RPBE//r2SCAN+rVV10 run on clean (11-20)-oriented AlN surface, reaction Zn (adatom) + Al (top layer) → Zn (top layer) + Al (adatom) (an adatom's exchange into the top layer), 1.07 nm² surface cell (remark: not checked against measurements) finished: reaction energy (ΔE_rxn) = 2.43 eV, reaction energy to the product at the most stable site found = 1.96 eV
r2SCAN run on amorphous In-Ga oxide (In:Ga = 1:2), O atom (bonded to 1 In and 2 Ga; 3.25 Å from the defect) at an O vacancy (charge +2; the missing O was bonded to 1 In and 2 Ga; nearest metals Ga at 1.7 Å, Ga at 1.9 Å, In at 2.2 Å, In at 3.2 Å and Ga at 3.5 Å) (remark: not checked against measurements; a learned potential made the glass; without the cell's charged background, about 0.2 eV higher per unit of positive charge; with the core hole its sign may differ) finished: ΔEB(O 1s, initial state) with respect to the pristine-film O average = -0.03 eV, initial-state contribution to the O 1s binding energy shift, referenced to the same atom with no defect present = -0.23 eV
LAK ΔSCF on r2SCAN geometries run on Mo(110)/amorphous SiO2/Mo(110) with an excess of 1.8 O atoms nm⁻², O atom (bonded to 2 Si at 1.62 Å with an angle of 139°; 4.4 Å into the amorphous SiO2 from the electrode's outer plane) in a stack (remark: atoms' shifts narrowly missed their lab check; one small model of the interface; the stack has a lower, rebuilt form; the oxide's binding energies are probably too high) finished: O 1s BE (vs. EF, calibrated to one measured line) = 532.91 eV
r2SCAN + T-matrix and Boltzmann transport run on beta-Ga2O3, substitutional Ge on the Ga site (GeGa), 1 × 10²⁰ cm⁻³ defects of charge +1 on tetrahedral gallium sites, RTA solution at 300 K, scattering by free electrons and holes ignored (remark: this method missed its lab check on dopants that give free carriers; the defect's scattering is probably a little low) finished: 50% accumulation frequency of the lattice thermal conductivity = 2.3 THz, phonon mean free path Λ corresponding to a normalized cumulative thermal conductivity of 50% = 83 nm
HSE06-D3(BJ)//r2SCAN+rVV10 run on α-cristobalite SiO2(101) with 4.9 single Si-OH groups per nm², etch step (*O)2SiF2 + HCl(g) + H2O(g) → (*O)SiClF2 + *OH + H2O(g) (HCl breaking the Si-O back bond, with H2O as the proton's relay; once the site has reacted with 1 HF), 1.63 nm² surface cell (remark: r2SCAN+rVV10 missed its lab check on barriers; a higher saddle may lie on the way; the saddle covers only a later part of the step; the saddle covers only part of the step) finished: activation barrier from the start of the path = 1.06 eV, ETS − E_separated reactants = 0.08 eV, reverse barrier from the adsorbed products = 0.40 eV
scalar-relativistic r2SCAN run on system of two uncharged Kr atoms in free space, lowest-lying state found, unrestricted orbitals (remark: spin-contaminated, so the true ground state's may differ) finished: twice the total spin projection (2S_z) at 0.4 Å = 0.00
r2SCAN run on amorphous form of InGaZnO4, Ga atom (bonded to 4 O; 3.75 Å from the defect) at an O vacancy (charge +2; the missing O was bonded to 2 In and 1 Ga; nearest metals In at 2.3 Å, Ga at 2.9 Å, In at 3.0 Å, Ga at 3.7 Å and Ga at 3.8 Å) (remark: such values missed their lab check; a learned potential made the glass) finished: ⁷¹Ga quadrupole coupling constant (C_Q) = -15.0 MHz, ηQ = 0.53
r2SCAN+rVV10 run on wurtzite-type AlN with lanthanum substituted on 8.33% of the cation sites, (0001) film, +3% epitaxial strain, one Al44La4N48 SQS supercell (remark: this method missed its lab check) finished: thickness coupling coefficient kt² = 14.1 %